BaZn6Si2 [P4/mmm] was studied in DFT (r2SCAN) (remark: metallic, and in good metals electrons carry most of the heat), where its Pugh's ductility index (B/G) equals 1.57, its compressional wave velocity equals 4.26 km s⁻¹, its S-wave velocity VS equals 2.50 km s⁻¹, its Debye sound velocity vD equals 2.77 km s⁻¹, its Debye temperature equals 315 K and its lower limit of lattice thermal conductivity equals 0.75 W/mK. Within DFT (r2SCAN), D-type Er₂Si₂O₇ is found to have a Pugh's ductility index (B/G) of 2.13, a compressional wave velocity of 6.40 km s⁻¹, a S-wave velocity VS of 3.44 km s⁻¹, a Debye sound velocity vD of 3.84 km s⁻¹, a Debye temperature of 492 K and a lower limit of lattice thermal conductivity of 1.4 W/mK. NaBa₂OsO₆ [#225] was studied in DFT (r2SCAN), where its Pugh's ductility index (B/G) equals 1.91, its compressional wave velocity equals 4.84 km s⁻¹, its S-wave velocity VS equals 2.69 km s⁻¹, its Debye sound velocity vD equals 2.99 km s⁻¹, its Debye temperature equals 368 K and its lower limit of lattice thermal conductivity equals 0.97 W/mK. MgHfN₂ [#166] was studied in DFT (r2SCAN), where its Pugh's ductility index (B/G) equals 1.37, its compressional wave velocity equals 6.75 km s⁻¹, its S-wave velocity VS equals 4.11 km s⁻¹, its Debye sound velocity vD equals 4.53 km s⁻¹, its Debye temperature equals 603 K and its lower limit of lattice thermal conductivity equals 1.7 W/mK. LaMg₂Zn₂Ga₂ [#166] was studied in DFT (r2SCAN) (remark: metallic, and in good metals electrons carry most of the heat), where its Pugh's ductility index (B/G) equals 1.25, its compressional wave velocity equals 4.93 km s⁻¹, its S-wave velocity VS equals 3.07 km s⁻¹, its Debye sound velocity vD equals 3.38 km s⁻¹, its Debye temperature equals 368 K and its lower limit of lattice thermal conductivity equals 0.82 W/mK. Within r2SCAN+rVV10, Sr₂AlSiP [#11] is found to have a Pugh's ductility index (B/G) of 1.69, a compressional wave velocity of 4.83 km s⁻¹, a S-wave velocity VS of 2.78 km s⁻¹, a Debye sound velocity vD of 3.09 km s⁻¹, a Debye temperature of 302 K and a lower limit of lattice thermal conductivity of 0.62 W/mK. Within DFT (r2SCAN), SrNiPtAl₅ [#44] (remark: metallic, and in good metals electrons carry most of the heat) is found to have a Pugh's ductility index (B/G) of 1.54, a compressional wave velocity of 5.43 km s⁻¹, a S-wave velocity VS of 3.20 km s⁻¹, a Debye sound velocity vD of 3.55 km s⁻¹, a Debye temperature of 401 K and a lower limit of lattice thermal conductivity of 0.95 W/mK. HfTa(PO₄)₃ [#161] was studied in DFT (r2SCAN), where its Pugh's ductility index (B/G) equals 2.32, its compressional wave velocity equals 6.09 km s⁻¹, its S-wave velocity VS equals 3.19 km s⁻¹, its Debye sound velocity vD equals 3.56 km s⁻¹, its Debye temperature equals 433 K and its lower limit of lattice thermal conductivity equals 1.2 W/mK.